Simulation summary

compound & space group & theory & result \\
\hline
NiVO(PO₄)₂ & Pnma & HSE06 & calculated smallest valence-to-conduction band separation at the same k-point 1.34 eV \\
C14H11Br2Cu2N5 & P-1 & r2SCAN+rVV10 & ΔEf -0.1 eV per atom \\